Ga2O3 in the amorphous state, Ga atom (with a share of the trapped electrons; neighbours O at 1.92, 1.95 and 1.97 Å; H at 1.95 Å; nearest metal Ga at 2.48 Å; 1.46 Å from the defect) at an O vacancy holding one H (charge -1; as H on metal; the missing O was bonded to 3 Ga; nearest metals Ga at 1.5 Å, Ga at 1.8 Å, Ga at 2.2 Å, Ga at 3.3 Å and Ga at 3.4 Å) | r²SCAN (remark: such values missed their lab check; a learned potential made the glass; metals trap two of the electrons) | ⁷¹Ga C_Q: -23.2 MHz | electric field gradient asymmetry parameter: 0.47
amorphous 1:4:1 indium-gallium-zinc oxide, Ga atom (bonded to 5 O; 3.58 Å from the defect) at an O vacancy with one H 2.6 Å away (charge -1; as H on metal; the missing O was bonded to 1 In and 2 Ga; the metals nearest to the vacant site are Ga at 1.4 Å, In at 1.9 Å, Ga at 2.1 Å, Zn at 3.1 Å and Ga at 3.4 Å) | HSE06 on r2SCAN geometries (remark: such values missed their lab check; a learned potential made the glass; metals trap two of the electrons, and in HSE06 such forms are almost never as stable as charge +1) | ⁷¹Ga C_Q: -28.4 MHz